First-principles data

We ran RPBE on C at the Σ27 (115)[1-10] symmetric tilt grain boundary in fcc Cu (1.0 solute atoms per nm²) (remark: the same calculation in r2SCAN missed its lab check; may depend on the cell's size) and found that its segregation energy at the most stable site, relative to the most stable site in bulk Cu (negative = bound) is -0.39 eV.